GFN1-xTB (tight binding) run on SnGe2Si5 (Pm) finished: Hill shear modulus = 36.00 GPa, modulus of elasticity (Hill average) = 93.55 GPa, formation energy referenced to the Pm phases of Sn₃Si₅ and Ge₃Si₅ = -58.52 meV/atom
PET-OMAD-S (machine-learned potential) run on HfTa2Nb2C5 (Imm2) finished: Hill shear modulus = 152.5 GPa, modulus of elasticity (Hill average) = 386.7 GPa, VRH Poisson's ratio = 0.268, v_L (polycrystal) = 6.425 km s⁻¹, polycrystalline shear wave velocity = 3.616 km s⁻¹, elastic Debye temperature θ_D = 535.4 K